When Ba4AgGe (C2/c) is calculated with DFT-r2SCAN, the electron spin polarisation at ε_F is 15 %.

When YCo₅ (No. 191) is calculated with DFT-r2SCAN, the electron spin polarisation at ε_F is -65 %.

When Ba₃Al₂ (No. 65) is calculated with DFT-r2SCAN, the electron spin polarisation at ε_F is -12 %.

We ran DFT-r2SCAN on Cr₄Fe₅ (No. 139) and found that its electron spin polarisation at ε_F is 30 %.